First-principles data

[r²SCAN] CrSi2 (chromium disilicide) (P6222), C40 structure, in shear on (11-21) along [1-100], other stresses relaxed: initial shear modulus = 188 GPa